We ran r²SCAN on a Zn atom (neighbours O at 1.94, 1.94 and 1.95 Å; H at 1.64 Å; nearest metal Zn at 2.97 Å; 1.64 Å from the defect) at interstitial H (charge -1; as H on metal; nearest metals Zn at 1.6 Å, Zn at 1.7 Å, Zn at 2.4 Å, Zn at 2.6 Å and Zn at 3.1 Å) in amorphous indium-zinc oxide (1:5 In:Zn) (remark: not checked against measurements; a learned potential made the glass; usually not the lowest form at this charge; without the cell's charged background, about 0.2 eV higher per unit of positive charge; with the core hole its sign may differ) and found that its initial-state Zn 1s binding-energy shift (relative to its element's mean in the defect-free film) is 0.42 eV and its initial-state Zn 1s binding-energy shift (relative to the same atom without the defect) is 0.71 eV.
When (dimethylamino)trimethylsilane adsorbed on dimerized Si(100)-(2×1) slab bearing one OH per dimer along one side of the row and one H per dimer along the other (slab cell with a surface area of 1.18 nm²) is calculated with optB88-vdW//r2SCAN+rVV10 (remark: not checked against measurements), the molecular adsorption energy (negative if bound) is -0.96 eV.
When a free-standing (100) nanofilm (thickness 0.75 nm) of AlRu (Pm-3m, No. 221) (thickness 5 atomic layers, two Al-terminated surfaces, plus an ordered top-side H adlayer, areal density 5.6 at./nm²) is calculated with PBEsol on rescaled r2SCAN geometries (remark: this method missed its lab check on elements' work functions), the work function (mean of the top and bottom faces) is 4.26 eV.
We ran r2SCAN-D4/SMD//B3LYP-D4 on Ge-Si bond oxidation in an aqueous medium with HO2⁻ as the oxidant (SiGe represented by a GeH2(SiH3)-SiH3 cluster) (explicit solvation by 2 extra waters, 1 molar etchant, oxidation in more than one elementary step) (remark: this method missed its lab check; the change with temperature is unreliable; ωB97M-V's barriers for Ge and SiGe are far above those from measured etch rates) and found that its log10 of the Eyring rate per bond in s⁻¹ (80 °C, 1 mol/L of etchant) is 6.7.
We ran r²SCAN on an O atom (bonded to 1 In, 1 Ga and 1 Zn; 3.11 Å from the defect) at an O vacancy (charge 0; the missing O was bonded to 2 Ga and 2 Zn; nearest metals Ga at 1.5 Å, Ga at 1.6 Å, Zn at 2.5 Å, Zn at 3.3 Å and Zn at 3.6 Å) in amorphous InGaZnO4 of low density (5.24 g/cm³) (remark: not checked against measurements; a learned potential made the glass; with the core hole its sign may differ) and found that its initial-state O 1s binding-energy shift (relative to its element's mean in the defect-free film) is -0.27 eV and its initial-state O 1s binding-energy shift (relative to the same atom without the defect) is -0.36 eV.
When the reaction O-H* + ZnMe2 → O-ZnMe* + CH4 (first ligand exchange) on hydroxylated bixbyite In2O3(111), with 3.4 bridging OH per nm² (1.78 nm² cell) is calculated with transition-state theory on RPBE//r2SCAN+rVV10 (remark: r2SCAN+rVV10 missed its lab check on barriers), the log10 of the rate of crossing the barrier in s⁻¹ (from the gas at 1 Torr, per free site, 100 °C) is -10.1, the log10 of the rate of crossing the barrier in s⁻¹ (from the gas at 1 Torr, per free site, 200 °C) is -7.6, the log10 of the rate of crossing the barrier in s⁻¹ (from the gas at 1 Torr, per free site, 300 °C) is -5.9 and the log10 of the rate of crossing the barrier in s⁻¹ (from the gas at 1 Torr, per free site, 400 °C) is -4.7.
When the band of the N-H stretch of hydrogen-bonded NH bonded to two Si (the higher in wavenumber of 2 such; one mode per cell) at the reacting site after the step N-H* + SiH2I2 → N-SiH2I* + HI on β-Si3N4(0001) with 6.0 NH2/nm² and 6.0 NH/nm² (A_cell = 1.5 nm²) is calculated with rev-vdW-DF2 (remark: the product may have lower forms), the mean length of the stretching bonds is 1.037 Å.
We ran HSE06-D3//r2SCAN+rVV10 on BCl3 adsorbed on fluorinated β-Ga2O3(010), with 2.9 terminal F and 8.7 bridging F per nm² (coverage 0.73 per nm², intact) (remark: not checked against measurements; the surface is metastable, as it has a lower form) and found that its adsorption energy (negative if bound) is -1.49 eV.
We ran ωB97M-V//ωB97X-D3(BJ) on the electron-attachment-induced fragmentation of vapor-phase BCl2(OH2) into BCl(OH2)⁻ and neutral Cl (remark: not checked against measurements) and found that its thermochemical threshold energy at 0 K is 3.31 eV.
When a C atom (bonded to H, O and C, and to 2 Mo of the surface) of intact adsorbed MeCHO on pristine molybdenum (110) substrate (surface coverage 0.89 nm⁻²) is calculated with PBEsol ΔSCF on r2SCAN+rVV10 geometries, the core-level C 1s binding energy (from the Fermi level, calibrated to one measured line) is 285.63 eV.
When Mo(NtBu)2(NMe2)2 adsorbed on bare TiN(100) (non-dissociative adsorption, θ = 0.56 nm⁻²) is calculated with r2SCAN+rVV10, the shortest bond from adsorbate N to surface Ti is 1.94 Å, the shortest bond from adsorbate Mo to surface N is 2.06 Å, the largest change in Mo-N bond length on adsorption is 0.296 Å, the largest change in C-N bond length on adsorption is 0.031 Å and the largest change in C-C bond length on adsorption is 0.012 Å.
We ran r²SCAN on Cl substituting for Co at the coincidence interface of Si-terminated CoSi2(111) with bcc Ta(110) (substituting for Co 0.4 Å from the interface plane, one solute atom per 1.22 nm², matched at 5:8 surface cells, rotated by 24.7°, Ta strained by 0.5% and -1.5%) (remark: not checked against measurements; an idealized interface, with no sites tried inside the Ta; the solute relaxes over 1 Å off that site) and found that its segregation energy from a substitutional site in bulk CoSi2 (negative if bound) is 0.17 eV.